Calculated properties

## 4H-SiC in P6_3mc, no. 186, defect pair of a Si vacancy and S substituting for C (VSi–SC), 4H polytype, charge -2, Cs symmetry, atom: the defect's S, with 3 Si as neighbours
HSE06 at r2SCAN's lattice results
Einstein frequency along the stiffest axis (all other atoms fixed): 404 cm⁻¹

## cubic Y2O3 in Ia-3, no. 206, defect pair of the O self-interstitial and Si substituting for Y (O_i–Si_Y), charge -1, C1 symmetry, atom: the defect's Si, with 4 O as neighbours
DFT-r2SCAN results
Einstein frequency along the stiffest axis (all other atoms fixed): 658 cm⁻¹
second-highest vibrational wavenumber from the single-atom partial Hessian (all other atoms frozen): 638 cm⁻¹
Einstein-oscillator wavenumber ν̃_E for one atom vibrating along its axis of smallest force constant in an otherwise rigid lattice: 621 cm⁻¹

## sinoite (Si2N2O), defect pair of P substituting for Si and P substituting for Si (PSi–PSi), charge -2, C1 symmetry, atom: the defect's P, with 3 N and 1 O as neighbours
DFT-r2SCAN results
Einstein frequency along the stiffest axis (all other atoms fixed): 798 cm⁻¹
second-highest vibrational wavenumber from the single-atom partial Hessian (all other atoms frozen): 626 cm⁻¹
Einstein-oscillator wavenumber ν̃_E for one atom vibrating along its axis of smallest force constant in an otherwise rigid lattice: 575 cm⁻¹

## cubic Sc2O3 in Ia-3, no. 206, defect pair of N substituting for O and F substituting for O (NO–FO), charge -1, C1 symmetry, atom: the defect's F, with 4 Sc as neighbours
DFT-r2SCAN results
Einstein frequency along the stiffest axis (all other atoms fixed): 407 cm⁻¹
second-highest vibrational wavenumber from the single-atom partial Hessian (all other atoms frozen): 290 cm⁻¹
Einstein-oscillator wavenumber ν̃_E for one atom vibrating along its axis of smallest force constant in an otherwise rigid lattice: 211 cm⁻¹

## monoclinic ZrO2, defect pair of the O self-interstitial and Ge substituting for Zr (O_i–Ge_Zr), charge +2, at a 3-fold site of O, C1 symmetry, atom: the defect's O with the longer distance to its nearest O, with 1 O and 3 Zr as neighbours
DFT-r2SCAN results
Einstein frequency along the stiffest axis (all other atoms fixed): 624 cm⁻¹
second-highest vibrational wavenumber from the single-atom partial Hessian (all other atoms frozen): 462 cm⁻¹
Einstein-oscillator wavenumber ν̃_E for one atom vibrating along its axis of smallest force constant in an otherwise rigid lattice: 293 cm⁻¹

## cubic C in Fd-3m, no. 227, defect pair of substitutional N and substitutional N (NC–NC), charge +1, D3d symmetry, atom: the other of the defect's two N, with 3 C as neighbours
DFT-r2SCAN results
Einstein frequency along the stiffest axis (all other atoms fixed): 930 cm⁻¹
second-highest vibrational wavenumber from the single-atom partial Hessian (all other atoms frozen): 926 cm⁻¹
Einstein-oscillator wavenumber ν̃_E for one atom vibrating along its axis of smallest force constant in an otherwise rigid lattice: 769 cm⁻¹

## fluorite CaF2, defect pair of a H interstitial and a F vacancy (H_i–V_F), charge 0, Td symmetry, atom: the defect's H, with 4 Ca and 6 F as neighbours
DFT-r2SCAN results
remark: the H fills the vacancy
Einstein frequency along the stiffest axis (all other atoms fixed): 951 cm⁻¹
second-highest vibrational wavenumber from the single-atom partial Hessian (all other atoms frozen): 947 cm⁻¹
Einstein-oscillator wavenumber ν̃_E for one atom vibrating along its axis of smallest force constant in an otherwise rigid lattice: 945 cm⁻¹

## h-BN, defect pair of antisite N on the B sublattice and Mg substituting for B (NB–MgB), at the measured lattice, charge +1, C1 symmetry, atom: the defect's N, with 3 N as neighbours
DFT-PBEsol results
Einstein frequency along the stiffest axis (all other atoms fixed): 1181 cm⁻¹